1. SrTi2GeO6 [P4/mmm], at 2 GPa: WC computed band gap Eg 2.0 eV
2. Y2TiN2O2 [P-6m2, #187], at 2.5 GPa: DFT (PBE) computed band gap Eg 0.6 eV